DFT results

Task: estimate the DFT (PBEsol) result for tetragonal Pb4S3Se2Sn [I4/mmm] (under biaxial strain of +2.4% in the (110) plane).
Answer: elastic strain energy 12.84 meV/atom and average of the two in-plane principal stresses (tension taken as positive) 3.082 GPa

Task: estimate the DFT (PBEsol) result for trigonal Hg5MgTe6 [P3m1] (under uniaxial strain of +1% in the [11-20] direction).
Answer: elastic strain energy 0.329 meV/atom and σ_uniaxial (tensile > 0) 0.335 GPa